Compound; Space group; System; Functional; Remark; Result
orthorhombic TiZrLa2O7; Imma, no. 74; point defect La_Zr[0], 44-atom simulation cell; DFT (PBEsol); doubtful; theoretical HOMO-LUMO energy gap ΔEHL 0.000 eV
V4Al3; I4/mmm; (100) surface, 4.7 Å film; DFT (r2SCAN); -; work function 3.64 eV
hexagonal Sc2GeTe; P63/mmc, no. 194; -; MS-PBEl; doubtful: it includes the strain energy of another functional's geometry; formation energy from the elements -1.09 eV atom⁻¹
Ba2SrCaTe4; P2/m; As substituting for Te (next to 3 Ba, 2 Ca and 1 Sr), 4.17% As; hybrid DFT (HSE06); -; "unit-cell edge length a 8.328 angstrom; lattice constant b 4.802 angstrom; unit-cell parameter c 8.275 angstrom; mean distance between the dopant and its 6 nearest neighbours 3.334 angstrom; relative change in volume per atom -0.473 %"
monoclinic Pb2Sn2TiTa11; C2, no. 5; -; SevenNet-0 (machine-learned potential); -; "G_Hill 42.02 GPa; Hill-averaged Young's modulus 116.7 GPa; maximum zone-centre phonon frequency ω_max of the modelled cell 179.9 cm^-1; Ti6SnPb–Ta6SnPb mixing energy (F4132 endmembers as reference) 3.093 meV per atom; Poisson's ratio (Voigt–Reuss–Hill average) 0.388; longitudinal sound velocity vl (polycrystalline) 3.967 km/s"
monoclinic Pt8Fe2Mn; C2/m, no. 12; -; MACE-MPA-0 (machine-learned potential); -; bulk modulus B0 219 GPa
rhombohedral Ba4N2FBr; R-3m, no. 166; point defect S_N, 1 of 8 replaced; DFT (PBEsol); doubtful; "total spin magnetic moment of the cell 0.329 μ_B; maximum atom-resolved spin moment 0.010 μ_B"
RhPt3Pd3; R-3; -; BEEF-vdW; -; theoretical VBM–CBM gap 0.00 eV